Simulation summary

| Compound | Space group | Case | Method | Work function Φ [eV] |
|---|---|---|---|---|
| VMo2 | Cmcm | (010) surface, 19.5 Å film | DFT-HSE06 | 4.62 |